Formula & Space group & System & Functional & Remark & Result \\
\hline
Ti-Al compound TiAl$_3$ & I4/mmm, #139 & vacancy-mediated migration of cadmium, substituting for Al, as a complex with a vacant Al site & r2SCAN & not checked against measurements; the host rearranges differently round the pair and the lone vacancy; in the lowest pair an atom of Ti has filled the Al vacancy and left its own site empty & solute-vacancy binding energy (positive if they attract) 0.24 eV \\
(101) face of low cristobalite (SiO$_2$) bearing 4.9 Cl atoms per nm² & - & etch step (*O)3SiCl + HF(g) + HF(g) → (*O)2SiClF + *OH + HF(g) (HF breaking the Si-O back bond, with a second HF as the proton's relay), simulation cell of 1.63 nm² & HSE06-D3(BJ)//r2SCAN+rVV10 & not checked against measurements; a better way to the gas may need less & desorption energy of the gaseous product 0.16 eV \\
the gas-phase protolysis InCp + CH3OH → In(CH3O) + CpH & - & - & r2SCAN-D4//ωB97X-D3(BJ) & the same calculation in ωB97M-V missed its lab check on activation energies; the saddle lies below the separated products & activation enthalpy at 298 K (from separated reactants, singlet path) 37.5 kJ/mol \\
uncovered (110) face of molybdenum & - & band of the rock of CH3 bonded to Pt (the higher in wavenumber of 2 such; one mode per cell) at the reacting site after the step Pt(MeCp)Me3 → Pt(MeCp)Me2* + Me*, in-plane cell area of 1.1 nm² & rev-vdW-DF2 & not checked against measurements; other bonds also changed, which the equation doesn't show; the product may have lower forms & infrared intensity (per cell, field normal to the surface) 0.2 km/mol \\
Si & - & gallium–gold complex (Ga$_{Si}$–Au$_{Si}$), lowest-energy configuration for each charge state & DD-r2SCAN & the spin is unsure & relaxation volume (charge 0) 6.6 Å³; slope of the formation energy with tensile biaxial strain in the (001) plane (charge 0) -51 meV/%; slope of the formation energy with tensile strain under uniaxial stress along [110] (charge 0, minimum over orientations) -57 meV/%; slope of the formation energy with tensile strain under uniaxial stress along [110] (charge 0, maximum over orientations) 9 meV/% \\
SiH$_3$SiH$_2$SiH$_2$ on I-covered, Si-terminated TiSi$_2$(111) (C54 phase, I coverage 5.9 nm⁻²) & - & in-plane cell area 1.36 nm² & RPBE//rev-vdW-DF2 & the same calculation in rev-vdW-DF2 missed its lab check on clean surfaces; the surface itself rearranges; an adsorbed state may be short-lived; the layer has a lower arrangement that the search missed & formation energy (against SiH4(g) and H2(g)) 0.99 eV; change in adsorption energy from the clean surface (positive if weaker) 0.57 eV \\
amorphous indium gallium zinc oxide with an atomic ratio of In:Ga:Zn = 1:3:6 & - & O atom (bonded to 2 In and 2 Zn; 2.70 Å from the defect) at interstitial H (charge -1; as H on metal; nearest metals Zn at 1.6 Å, Zn at 1.8 Å, Ga at 2.5 Å, Zn at 3.1 Å and In at 3.2 Å) & HSE06 on r2SCAN geometries & such values missed their lab check; a learned potential made the glass; usually not the lowest form at this charge & quadrupole coupling C_Q of ¹⁷O 3.91 MHz \\
tantalum phosphide (TaP) & I4$_1$md, #109 & mode I cleavage on (001), NbAs structure, interlayer spacing of 1.90 Å at the cleavage plane before separation, one face Ta-terminated and the other P-terminated & PBEsol on rescaled r2SCAN geometries & not checked against measurements; may be of another magnetic state & rigid work of separation (both faces together, unrelaxed) 5.57 J/m²; peak traction (in rigid separation, estimated at r2SCAN's peak opening) 40.0 GPa \\
the aqueous cleavage of the Si-Si bond of SiF3-SiH2SiH3 (a cluster model of silicon) by OH⁻ & - & 3 further explicit waters, etchant at 1 mol/L, associative path & DLPNO-CCSD(T)/CBS//B3LYP-D4 plus ωB97M-V/SMD solvation & this method missed its lab check & Gibbs energy barrier at 25 °C (largest rise from the reactants or any minimum reached first) 63.6 kJ/mol; log10 of the Eyring rate per bond in s⁻¹ (25 °C, 1 mol/L of etchant) 1.6 \\
reaction Ru(CH3)Cp(CO)2* → Ru(cyclo[CCHCHCHCH])(CH3)(CO)2* + H* on Ru(0001) precovered with 10.1 O per nm² & - & in-plane cell area 1.59 nm² & harmonic transition-state theory on RPBE//rev-vdW-DF2 & may be too fast, as any rise to the separated fragments isn't counted; the reactant is unbound in this method, so this means little & log10 of the forward rate constant in s⁻¹ (200 °C) 13.0; log10 of the forward rate constant in s⁻¹ (300 °C) 13.1; log10 of the forward rate constant in s⁻¹ (400 °C) 13.1 \\
C & Fd$\bar{3}$m, #227 & substitutional nickel dopant (Ni$_{C}$), charge -2, spin 1, about C3v symmetry, nucleus: C with 4 C at 1.54 to 1.55 Å, 2.96 Å from the atom with the most spin, mean of 3 alike & PBEsol on HSE06 geometries & - & isotropic ¹³C hyperfine coupling a 2.83 MHz; axial ¹³C hyperfine coupling b (A∥ = a + 2b) 0.37 MHz; net spin on the atom (in its Voronoi cell) 0.010 electrons \\
beta-Ga$_2$O$_3$ & - & tungsten at the gallium position (W$_{Ga}$), octahedral Ga site, charge state +2, 1 unpaired electron, no phonon–free-carrier scattering, 1×10²⁰ cm⁻³ & HSE06 (partly with r2SCAN force constants) + T-matrix and Boltzmann transport & the same calculation in r2SCAN missed its lab check on dopants that give free carriers; the defect's scattering is probably a little low; leaves out scattering by the defect's spin or reorientation; the longest shear waves are probably too slow & mean phonon-defect scattering rate (1 THz) 0.57 ns⁻¹ \\
an As vacancy near the interface of HfO2 on GaAs(110) & - & 3.1 Å into the GaAs from interface 1, the upper (110) face of GaAs against HfO2, at a site bonded to 4 Ga & r2SCAN & one site in one model; one charge is only metastable; the defect moves or rebonds away from this site; the same calculation in HSE06 missed its lab check & transition level above valence band of GaAs (-1/-2) 1.10 eV \\
N on O's site near the interface of amorphous Al2O3 on amorphous InGaZnO4 & - & 2.5 Å into the amorphous InGaZnO4 from interface 1 & HSE06 & one site in one model; a metastable level; the glass itself may hold the carrier; this method missed its lab check & transition level above valence band of amorphous InGaZnO4 (0/-1) 1.67 eV \\
($\bar{1}$11) facet of monoclinic HfO$_2$ with an added HF loading of 0.8 per nm² on the formerly bare surface & - & recoil ejection of F from the surface, 1.31 nm² slab at 0 K, F launched along the outward normal from 0.81 Å below the top atom, 2 bonds to substrate Hf & r2SCAN molecular dynamics & not checked against measurements; the fragment may still share charge with the slab where its flight was stopped & outward kinetic energy left to the F once it has escaped (estimated after a recoil of 8.47 eV) 0.08 eV \\
aqueous cleavage of the Si-Si bond of Si(OH)-Si at a corner of a ten-atom cage cut from silicon and capped with H, as on a (111) face (a cluster model of silicon) by water (helped by NH3) & - & direct reaction in 1 M etchant without forming an adduct, 3 extra explicit solvent waters & ωB97M-V/SMD//B3LYP-D4 & this method missed its lab check & Gibbs energy barrier at 25 °C (largest rise from the reactants or any minimum reached first) 57.3 kJ/mol; log10 of the Eyring rate per bond in s⁻¹ (25 °C, 1 mol/L of etchant) 2.8; log10 of the second-order Eyring rate constant per bond in L mol⁻¹ s⁻¹ (25 °C, dilute limit) 2.8 \\